DFT results

IrMn7 [Fm-3m, No. 225], [001] axis strained uniaxially by -1% by DFT (PBEsol) (remark: doubtful) → spin polarisation in the vicinity of the Fermi level 6.57 %
Co3PtAl4 [Im-3m, No. 229] by DFT (PBEsol) → length of lattice vector a 5.793 Å, ρ_calc 8.197 g cm⁻³, nearest-neighbor distance averaged over all atoms 2.508 Å
HfPt3 [Pm-3m], on the lattice of CrPt3 by r2SCAN meta-GGA → density of states N(E) averaged over approximately EF ± 0.2 eV 0.056 states/eV per atom, Hill shear modulus 164.0 GPa, Young's modulus E in the Hill approximation 429.0 GPa, elastic constant C11 538.2 GPa, elastic constant C12 288.6 GPa, elastic constant C44 197.0 GPa
Cr2SnC [R3m, No. 160] by DFT-LDA → density of states N(E) averaged over approximately EF ± 0.2 eV 1.196 states/eV per atom, mean Fermi speed 1.843 10⁵ m/s, spin polarisation in the vicinity of the Fermi level 13.93 %, largest local magnetic moment (spin contribution) 1.085 μ_B
GaSiP [R3m, No. 160] by HSE06 hybrid DFT → calculated direct gap Eg,dir 2.072 eV, harmonic mean of the directional hole effective masses 0.273 mₑ
CsAlS2 [R-3m, No. 166] by DFT (PBEsol) → average volume per atom 22.6 A^3/atom
SrHfO3 (strontium hafnate) [Cmcm, No. 63] by r2SCAN meta-GGA → average volume per atom 20.9 A^3/atom
Ta3PdIr2 [P4/mmm, No. 123] by MACE-MPA-0 (machine-learned potential) → softest optical mode frequency at q = 0 (negative if unstable) 56.51 cm⁻¹